Computed values

Crystal & Symmetry & System & Functional & Remark & Result \\
\hline
GaSe/In$_{2}$Te$_{3}$ heterobilayer with polar α-In$_{2}$Se$_{3}$-type In$_{2}$Te$_{3}$ & - & 2×2 GaSe on the octahedral side of a √3×√3 polar layer strained to match, 30° twist, P away from GaSe & rev-vdW-DF2 & not checked against measurements; sensitive to the choice of valence shells & interlayer binding energy 12.95 meV/Å²; interlayer distance between facing atomic planes 3.500 Å \\
Zn adatom on clean wz-ZnO(10-10), single-adatom limit & - & - & rev-vdW-DF2 & the same calculation in r2SCAN+rVV10 missed its lab check on metal adatoms & adatom binding energy relative to the free atom (negative = bound) -0.787 eV \\
tetragonal GeO$_{2}$ & - & Y$_\text{Ge}$ center, charge 0, spin 1/2, about Cs symmetry, nucleus: Ge with 6 O at 1.83 to 1.96 Å, 1.96 Å from the atom with the most spin & PBEsol on HSE06 geometries & the isotropic part lacks core polarization & isotropic hyperfine coupling A$_{iso}$ of the ⁷³Ge nucleus 5.48 MHz; ⁷³Ge dipolar hyperfine constant T (A∥ = a$_{iso}$ + 2T) 0.09 MHz \\
Mg substituting for Co at the coincidence interface of Si-terminated CoSi2(111) with N-terminated WC-type TaN(0001) & - & one solute atom per 0.86 nm², matched at 7:12 surface cells, rotated by 10.9°, TaN strained by -2.2% and -2.2% & GGA-PBEsol & the same calculation in r2SCAN missed its lab check; an idealized interface, with no sites tried inside the TaN; may depend strongly on the coverage; a lower structure may exist; the clean interface may be only metastable; the conductor would break within itself first; the fracture surfaces are metastable & Rice-Wang ΔW$_{sep}$ per solute, solute retained on the cleaved CoSi$_{2}$ surface (< 0 embrittling) 0.51 eV \\
non-crystalline In-Ga oxide of metal composition In:Ga = 1:1 & - & H atom (neighbours Ga at 1.63 Å (which has 2 O), In at 2.14 Å (5 O), In at 2.43 Å (5 O); nearest O at 2.57 and 2.63 Å) at an O vacancy holding one H (charge 0; as H on metal; the missing O was bonded to 3 In and 1 Ga; nearest metals Ga at 1.7 Å, In at 2.2 Å, In at 2.7 Å, In at 2.8 Å and Ga at 3.5 Å) & HSE06 on r²SCAN geometries & not checked against measurements; a learned potential made the glass; this form is never the stable one in HSE06 & isotropic hyperfine constant A$_{iso}$ of ¹H 125 MHz; ¹H HFCC (smallest-magnitude principal component) 120 MHz; ¹H hyperfine coupling tensor principal component (intermediate in magnitude) 123 MHz; ¹H hyperfine interaction along the principal axis of strongest coupling 132 MHz \\
Ir & Fm-3m & F-O pair (F off-centre on a vacant Ir site and O off-centre on a vacant Ir site), 108-site supercell, 2.22 Å apart, on lattice sites 2.72 Å apart, sharing no host neighbours, F beside 3 Ir, O beside 2 Ir & r²SCAN & - & shortest O-Ir interatomic distance 1.92 Å; displacement of O from the ideal lattice site 1.20 Å \\
C & Fd-3m & As on C's site next to Mg on C's site, charge -1, atom: C with 3 C at 1.47 to 1.52 Å and 1 Mg at 1.82 Å, 1.8 Å from the defect & HSE06 ΔSCF on r²SCAN geometries & such values missed their lab check; one k-point can split like atoms by about 0.3 eV & C 1s core-level binding energy shift from the defect-free crystal -3.87 eV \\
wurtzite BeO & P6$_{3}$mc & (B$_\text{Be}$–B$_\text{Be}$) defect complex, charge 0, C1 symmetry, local vibrational mode: the highest of 2, mainly a stretch of O-B & r²SCAN & - & E$_{kin}$(atom)/E$_{kin}$(mode) for the defect B closer to its nearest O 0.55; fractional contribution to the kinetic energy of the mode from one oxygen atom located 1.40 Å from the defect boron 0.30; E$_{kin}$(atom)/E$_{kin}$(mode) for the defect B farther from its nearest O 0.05; vibration angle from the c-axis for the defect B atom that is closer to its nearest O neighbor 60 degrees \\